Computed values

Formula  Method  ΔH_rxn at 298 K [kJ mol⁻¹]
protonolysis reaction SiHI2CH3(g) + HI(g) → SiHI3(g) + CH4(g)  PBE0-D3(BJ)//ωB97X-D3(BJ)  -67.3